| Formula | System | Theory | Remark | Result |
|---|---|---|---|---|
| low-density amorphous structure of InGaZnO₄ at 5.24 grams per cubic centimetre | Ga atom (bonded to 4 O at 1.81 to 1.88 Å) (the highest in coupling of 4 such), undefected host, quenched structure no. 3 | r2SCAN with semicore states | such values missed their lab check; a learned potential made the glass; the sign means little, as η is near 1 | gallium-71 quadrupolar coupling C_Q 15.6 MHz |
| a-Ga₂O₃ | Ga atom (bonded to 4 O; to 5 O without the defect; 2.12 Å from the defect) at an O vacancy (charge 0; the missing O was bonded to 3 Ga; nearest metals Ga at 1.4 Å, Ga at 1.6 Å, Ga at 2.1 Å, Ga at 3.0 Å and Ga at 3.4 Å) | r2SCAN meta-GGA | such values missed their lab check; a learned potential made the glass | gallium-71 quadrupolar coupling C_Q 24.2 MHz; EFG tensor asymmetry 0.76 |
| a-In-Ga-O (cation ratio In:Ga = 1:5) | Ga atom (with a share of the trapped electrons; neighbours O at 1.88, 1.94, 1.95 and 1.99 Å; nearest metal Ga at 2.81 Å; 2.07 Å from the defect) at an O vacancy holding one H (charge -1; as H on metal; the missing O was bonded to 1 In and 3 Ga; nearest metals Ga at 1.5 Å, Ga at 2.1 Å, Ga at 2.1 Å, In at 2.3 Å and In at 3.5 Å) | HSE06 on r2SCAN geometries | such values missed their lab check; a learned potential made the glass; metals trap two of the electrons, and in HSE06 such forms are almost never as stable as charge +1 | gallium-71 quadrupolar coupling C_Q -6.4 MHz; EFG tensor asymmetry 0.84 |
| amorphous In-Ga-Zn oxide (In:Ga:Zn = 4:2:3) | Ga atom (bonded to 4 O at 1.84 to 1.90 Å), defect-free, quenched sample 3 | r2SCAN meta-GGA | such values missed their lab check; a learned potential made the glass | gallium-71 quadrupolar coupling C_Q -21.2 MHz; EFG tensor asymmetry 0.14 |
| amorphous In-Ga oxide (In:Ga = 3:1) | Ga atom (bonded to 4 O; to 5 O without the defect; 2.16 Å from the defect) at an O vacancy (charge +2; the missing O was bonded to 4 In and 1 Ga; nearest metals Ga at 2.2 Å, In at 2.2 Å, In at 2.4 Å, In at 2.5 Å and In at 2.6 Å) | LAK on r2SCAN geometries | such values missed their lab check; a learned potential made the glass; includes a lasting rearrangement of the glass | gallium-71 quadrupolar coupling C_Q 25.4 MHz |
| In-Ga-Zn oxide (amorphous, 2:1:3 metal atomic ratio) | Ga atom (bonded to 5 O; 2.79 Å from the defect) at an O vacancy (charge 0; the missing O was bonded to 1 In, 1 Ga and 2 Zn; nearest metals Ga at 1.7 Å, In at 1.9 Å, Zn at 2.0 Å, Zn at 2.6 Å and Ga at 2.8 Å) | LAK on r2SCAN geometries | such values missed their lab check; a learned potential made the glass; it may ionize in a larger cell | gallium-71 quadrupolar coupling C_Q 15.2 MHz |
| In-Ga-Zn oxide (amorphous, 1:3:2 metal atomic ratio) | Ga atom (bonded to 4 O at 1.85 to 1.88 Å) (the lower in coupling of 2 such), undefected host, quenched structure no. 7 | r2SCAN with semicore states | such values missed their lab check; a learned potential made the glass | gallium-71 quadrupolar coupling C_Q -16.2 MHz |